Compound; Symmetry; Theory; Density [g/cm³]; Energy above competing phases [meV/atom]
Cs8Cu6ReF18; Fm-3m; r2SCAN+U; 1.87; 210